DFT results

Crystal	Space group	Case	Method	Remark	Hole conductivity effective mass (directional harmonic mean) [m₀]
C4H10N2S4	P21/c, No. 14	[010]–[001] shear strain: +1.5%	rVV10	doubtful	1.315